{"compound": "RuFeRhGa", "space_group": "F-43m", "system": "(110) surface, 8.4 Å film", "method": "HSE06", "calculated band gap [eV]": 0.00}
{"compound": "NbV5W4", "space_group": "P4/mmm", "system": "(110) surface, 6.5 Å film", "method": "GGA-PBEsol", "remark": "doubtful", "density of states within about 0.2 eV of the Fermi level [states/eV per atom]": 1.110}
{"compound": "ordered Sn0.5Ge0.5", "space_group": "P-1", "system": "substitutional Sb on the Sn site (SbSn) (site 2 of 3), 1 of 12 replaced", "method": "LDA", "remark": "doubtful: it includes the strain energy of another functional's geometry", "substitution energy [eV]": 0.46}
{"compound": "Mg3Pd", "space_group": "P63cm", "system": "neutral Mg vacancy defect (VMg) (site 2 of 4), Pd-rich case, periodic cell with 24 atoms", "method": "MACE-MPA-0 (machine-learned potential)", "defect formation energy [eV]": 0.31}
{"compound": "Mn2IrSi", "space_group": "F-43m", "system": "(110)-oriented surface, 4.1 Å thin film", "method": "HISS", "density of states within about 0.2 eV of the Fermi level [states/eV per atom]": 0.268, "spin polarisation near the Fermi level [%]": 53.82, "largest spin moment on one atom [μB]": 4.432}
{"compound": "La2YPt2", "space_group": "P4/mbm", "system": "neutral Y-on-Pt antisite defect (YPt), calculated in a cell of 30 atoms", "method": "r2SCAN+SOC", "density of states within about 0.4 eV of the Fermi level [states/eV per atom]": 0.939}
{"compound": "In2GaTe3", "space_group": "I4/mmm", "system": "(110)-oriented surface, 9.1 Å thin film", "method": "GGA-PBEsol", "remark": "doubtful", "density of states within about 0.2 eV of the Fermi level [states/eV per atom]": 0.396}
{"compound": "Zr2Rh2Au", "space_group": "P4/mbm", "system": "substitutional Nb on the Zr site (NbZr), 1 of 12 replaced", "method": "GGA-PBEsol", "density of states within about 0.4 eV of the Fermi level [states/eV per atom]": 0.692}
{"compound": "AgAuCuSn", "space_group": "P21/m", "system": "(010)-oriented surface, 9.0 Å thin film", "method": "r2SCAN+SOC", "remark": "doubtful: it includes the strain energy of another functional's geometry", "surface energy [J/m²]": 0.86}
{"compound": "Cd4SSeTe2", "space_group": "Amm2", "system": "Br substituting for Se, 1 in 4", "method": "GGA-PBEsol", "substitution energy [eV]": 0.36}
{"compound": "BaCaO2", "space_group": "Pnma", "system": "(010) surface, 3.7 Å film", "method": "r²SCAN", "electron affinity [eV]": 0.75}
{"compound": "RbPbTlBr6", "space_group": "P312", "system": "(11-20)-oriented surface, 7.5 Å thin film", "method": "HSE06", "ionization potential [eV]": 7.39}
{"compound": "Ba3As", "space_group": "R-3m", "system": "(11-20)-oriented surface, 9.2 Å thin film", "method": "MS-PBEl", "remark": "doubtful: it includes the strain energy of another functional's geometry", "surface energy [J/m²]": 0.38}
{"compound": "ordered ZnS0.375Te0.625", "space_group": "Pm", "system": "substitutional Al on the Zn site (AlZn) (site 6 of 8), 1 of 16 replaced", "method": "r²SCAN", "substitution energy [eV]": 0.98}
{"compound": "SrAgCu2Sb2", "space_group": "P-3m1", "system": "substitutional In on the Sb site (InSb), 1 of 8 replaced", "method": "r²SCAN", "lattice constant a [Å]": 4.443, "lattice constant c [Å]": 7.750, "mean distance from the doped site to its 10 nearest neighbours [Å]": 3.030, "change in volume per atom [%]": -0.292}
{"compound": "SrMnRhGe2", "space_group": "I-4m2", "method": "HSE06", "net moment [μB per atom]": 0.64}
{"compound": "BaBi2O4", "space_group": "R-3m", "system": "isolated sheet, 2 monolayers", "method": "r2SCAN+rVV10", "calculated band gap [eV]": 2.65}
{"compound": "Mg12PdIn3", "space_group": "P4/mmm", "system": "neutral B interstitial, 32-atom cell", "method": "rMS-RPBEl", "density of states within about 0.4 eV of the Fermi level [states/eV per atom]": 0.402}
{"compound": "Sc2SnAs", "space_group": "R-3m", "system": "neutral Sc-on-Sn antisite defect (ScSn), calculated in a cell of 28 atoms", "method": "r2SCAN+SOC", "density of states within about 0.4 eV of the Fermi level [states/eV per atom]": 0.563}
{"compound": "BaAg2IrF8", "space_group": "P2/m", "method": "r²SCAN", "lattice constant a [Å]": 4.437, "lattice constant b [Å]": 7.722, "lattice constant c [Å]": 5.519}
{"compound": "ordered Hg0.5Zn0.5S0.5Te0.5", "space_group": "P-4m2", "system": "substitutional Al on the Hg site (AlHg), 12.5% Al-doped", "method": "HSE06", "calculated widest gap near the Fermi level [eV]": 0.724, "calculated gap between filled and empty levels [eV]": 0.000}
{"compound": "Ba2SrTi3O9", "space_group": "Cm", "system": "substitutional Ca on the Ba site (CaBa), 1 of 4 replaced", "method": "HSE06", "remark": "doubtful: it includes the strain energy of another functional's geometry", "substitution energy [eV]": 0.12}
{"compound": "Sr2Pt4Ga3As", "space_group": "C222", "system": "neutral Ga vacancy defect (VGa) (4-fold site), 30-atom supercell, referenced to the pure elements", "method": "r²SCAN", "defect formation energy [eV]": 0.76}
{"compound": "BSeS", "space_group": "P-1", "method": "LDA", "volume [Å³ per atom]": 20.6}